Calculated properties

Calculations on HfNi3 (Pm-3m) with r²SCAN yield a bulk modulus B of 198 GPa. Calculations on Ti2Cu2B3 (Cmcm) with r²SCAN yield a bulk modulus B of 206 GPa. With r²SCAN, we obtain for the (11$\bar{2}$0) surface of TaNb$_2$Mo$_3$ intermetallic (P$\bar{3}$m1, no. 164) a surface energy of 2.80 J/m². With r²SCAN, we obtain for the (100) surface of BaMgPt$_2$O$_6$ (barium magnesium platinum oxide) (Pnma, no. 62) a surface energy of 0.94 J/m². With r²SCAN+rVV10, we obtain for As7 Ba11 In1 Sb2 (Iba2, no. 45) a volume per atom of 34.9 A^3/atom. Calculations on Bi1 Sb1 Te3 (R3m, no. 160) (temperature: 300) with r²SCAN+rVV10 yield a phonon thermal conductivity along the c axis at room temperature from r2SCAN Boltzmann transport calculations of 0.66 W/m·K. Experiment gives Bi1 Sb1 Te3 (R-3m) a thermal conductivity of 1 W/(m K) (lattice part, p-type). With r²SCAN, we obtain for zinc blende ZnO a shear elastic modulus of 41 GPa and a Young modulus of 113 GPa. In experiments on ZnO (P63mc), the Young's modulus is 123 GPa (298 K, isotropic average from single-crystal elastic constants). In experiments on ZnO (hexagonal, P63mc), the shear modulus is 45 GPa (293 K, polycrystal average from single-crystal data). With Boltzmann transport with scattering in proportion to the density of states (r²SCAN's bands fitted to HSE06's, with spin-orbit coupling), we obtain for Sn$_3$As$_4$ (tin arsenide) (P$\bar{4}$3m, no. 215) (temperature: 900, bands: hse06) a thermopower of the undoped material at 900 K with DOS-proportional scattering of -554 uV/K. With derived from AMSET without the carriers' screening of phonons (r²SCAN's bands fitted to HSE06's, with spin-orbit coupling), and from the phonons' Boltzmann equation (r²SCAN+rVV10), we obtain for As1 Ge1 Te1 (Pnna, no. 52) (temperature: 300) an n-type zT_max at 600 K with κ$_{lat}$ extrapolated from 300 K of 0.45. Calculations on Pd$_5$TlTe (palladium thallium telluride) (P4/mmm, no. 123) with r²SCAN+rVV10 yield a magnetization M of 0.00 μB per atom. Calculations on CrMnSi4 (P6222) with r²SCAN yield a volume per atom of 11.6 A^3/atom. With Boltzmann equation in r²SCAN+rVV10, we obtain for Be9 Sb2 Si1 Te8 (P$\bar{4}$m2, no. 115) a r2SCAN Boltzmann-transport lattice thermal conductivity anisotropy (highest/lowest direction) at room temperature of 1.28, a lattice contribution to the thermal conductivity along the least conducting axis at room temperature, calculated by solving the BTE with the r²SCAN functional of 35.13 W/m·K, a mean relative spectral width of the phonon modes at room temperature from Boltzmann transport theory at the r²SCAN level of 0.21 % and a direction-averaged lattice thermal conductivity κ$_L$ at room temperature from dispersion-corrected r2SCAN of 41.6 W/m·K. With HSE06, we obtain for Ta$_2$Ir$_2$InSb (tantalum iridium indium antimonide) (P$\bar{4}$m2, no. 115) a computed bandgap energy of 1.13 eV. Calculations on Mg4SiS6 (Cc) with HSE06 yield a BTE-calculated a-axis lattice thermal conductivity κ$_L$ at room temperature at the HSE06 level of 1.53 W/m·K, a κ$_{lat}$ along the b axis at room temperature from the phonon Boltzmann equation in HSE06 of 1.24 W/m·K, a lattice part of the thermal conductivity parallel to c at room temperature (Boltzmann transport theory, HSE06 hybrid DFT) of 1.33 W/m·K, a cutoff MFP giving half of the total lattice thermal conductivity at room temperature by the BTE with the HSE06 hybrid functional of 13.2 nm, a mean lattice contribution to the thermal conductivity at room temperature with all elements monoisotopic (Boltzmann equation, HSE06) of 1.37 W/m·K and a HSE06-BTE ratio of four-phonon to total scattering for heat-conducting modes at room temperature of 31.7 %. Calculations on Os$_8$Ga$_4$Sn$_3$Ge$_6$ (osmium gallium tin germanide) (C2/c, no. 15) (temperature: 300) with Boltzmann equation in r²SCAN yield a mean phonon thermal conductivity at room temperature calculated with the r2SCAN functional of 0.87 W/m·K, a lattice contribution to the thermal conductivity along the least conducting axis at room temperature, calculated by solving the BTE with the r²SCAN functional of 0.82 W/m·K, a r2SCAN Boltzmann-transport lattice thermal conductivity anisotropy (highest/lowest direction) at room temperature of 1.15, a mode-averaged phonon linewidth normalized by frequency at room temperature with the r2SCAN meta-GGA of 5.0 % and an off-diagonal fraction κ$_{OD}$/κ$_L$ at room temperature (BTE, r2SCAN) of 53.05 %. With r²SCAN, we obtain for ZrBeGe (zirconium beryllium germanide) (P6$_3$/mmc, no. 194) a volume per atom of 15.1 A^3/atom.